{"compound": "SrCa3Ru2O8", "space_group": "Iba2", "method": "r2SCAN", "mean Sr Bader volume [Å^3]": 15.7, "mean Ca Bader volume [Å^3]": 12.1, "mean Ru Bader volume [Å^3]": 10.3, "mean O Bader volume [Å^3]": 13.3}
{"compound": "Y2MnCrO6", "space_group": "P21/c", "method": "r²SCAN+U", "mean Y Bader volume [Å^3]": 12.0, "mean Mn Bader volume [Å^3]": 7.5, "mean Cr Bader volume [Å^3]": 7.6, "mean O Bader volume [Å^3]": 12.1}
{"compound": "C₂₈H₂₂N₄", "space_group": "P-1", "method": "r²SCAN+rVV10", "mean C Bader volume [Å^3]": 10.2, "mean H Bader volume [Å^3]": 6.3, "mean N Bader volume [Å^3]": 12.6}
{"compound": "Na₃Li₃HgBr₈", "space_group": "R-3m", "method": "r²SCAN+rVV10", "mean Na Bader volume [Å^3]": 9.3, "mean Li Bader volume [Å^3]": 4.0, "mean Hg Bader volume [Å^3]": 20.8, "mean Br Bader volume [Å^3]": 38.1}
{"compound": "C₈H₉BrF₃NO", "space_group": "P1", "method": "r²SCAN+rVV10", "mean C Bader volume [Å^3]": 7.7, "mean H Bader volume [Å^3]": 6.1, "mean O Bader volume [Å^3]": 17.3, "mean N Bader volume [Å^3]": 13.2, "mean Br Bader volume [Å^3]": 35.6, "mean F Bader volume [Å^3]": 15.1}
{"compound": "ZnMoO4", "space_group": "C2/c", "method": "r²SCAN+rVV10", "mean Zn Bader volume [Å^3]": 9.5, "mean Mo Bader volume [Å^3]": 9.0, "mean O Bader volume [Å^3]": 12.9}
{"compound": "ordered MgTe₀.₇₅S₀.₂₅", "space_group": "Pmm2", "method": "r²SCAN+rVV10", "mean Mg Bader volume [Å^3]": 7.3, "mean Te Bader volume [Å^3]": 56.7, "mean S Bader volume [Å^3]": 42.9}
{"compound": "ordered LaGa₃.₅Al₀.₅", "space_group": "P-4m2", "method": "r2SCAN", "mean La Bader volume [Å^3]": 23.5, "mean Ga Bader volume [Å^3]": 20.5, "mean Al Bader volume [Å^3]": 13.4}